DFT results

## ordered Hf₀.₅Zr₀.₅O₂ (space group Pc), Ti_Hf–Al_Hf pair, an ordered alloy, in its lowest form at each charge
DD-r2SCAN results
remark: its two charges lie on unlike sites or axes; not checked against measurements
transition level above valence band (-1/-2): 4.27 eV
pressure coefficient of the transition level's height above the valence band (-1/-2): 29 meV/GPa
pressure coefficient of the transition level's depth below the conduction band (-1/-2): -16 meV/GPa

## alpha-quartz GeO₂, point defect Pd_Ge
r2SCAN with HSE06 band edges results
remark: less sure for a partly filled d or f shell; the host's gap may be too narrow
transition level above valence band (+1/0): 1.66 eV
transition level below conduction band (+1/0): 3.83 eV
transition level above valence band (0/-1): 3.17 eV
transition level below conduction band (0/-1): 2.31 eV
transition level above valence band (-1/-2): 4.82 eV
transition level below conduction band (-1/-2): 0.66 eV

## quartz (SiO₂) (space group P3₂21), Mg_Si–B_Si pair, in its lowest form at each charge
HSE06 hybrid DFT results
remark: not checked against measurements
transition level above valence band (0/-1): 3.14 eV
pressure coefficient of the transition level's height above the valence band (0/-1): 119 meV/GPa
pressure coefficient of the transition level's depth below the conduction band (0/-1): -14 meV/GPa

## an extra Ag atom in amorphous Si3N4, mean over cells' lowest sites
DD-PBE0 on r2SCAN geometries results
remark: not checked against measurements; a learned potential made the glass; the guest binds to a flaw of the glass in some cells; a charge between them is left out, as it didn't stay on the guest
transition level above valence band (+1/-1): 2.88 eV

## freestanding 1T-PtSe₂ monolayer with one Sn adatom
HSE06 hybrid DFT results
remark: a charge is only barely stable; such values missed their lab check
transition level above valence band (+2/+1): 0.08 eV
transition level below conduction band (+2/+1): 1.90 eV
transition level relative to the vacuum level (+2/+1): -6.05 eV
transition level above valence band (0/-1): 1.93 eV
transition level below conduction band (0/-1): 0.04 eV
transition level relative to the vacuum level (0/-1): -4.20 eV

## luzonite Ga₀.₇₅Al₀.₂₅As, point defect Znᵢ, an ordered alloy
r2SCAN with HSE06 band edges results
remark: a lower state may be missing; the guest may have taken a host atom's site
transition level above valence band (+2/0): 0.77 eV
transition level below conduction band (+2/0): 0.90 eV

## hafnon (HfSiO₄), point defect Se_O
r2SCAN with HSE06 band edges results
remark: the host's gap may be too narrow
transition level above valence band (+1/0): 2.19 eV
transition level below conduction band (+1/0): 5.05 eV

## Bi substituting for Mo in free-standing monolayer 2H-MoSe₂
HSE06 hybrid DFT results
remark: such values missed their lab check
transition level above valence band (+1/0): 0.25 eV
transition level below conduction band (+1/0): 1.72 eV
transition level relative to the vacuum level (+1/0): -5.47 eV
transition level above valence band (0/-1): 1.05 eV
transition level below conduction band (0/-1): 0.93 eV
transition level relative to the vacuum level (0/-1): -4.68 eV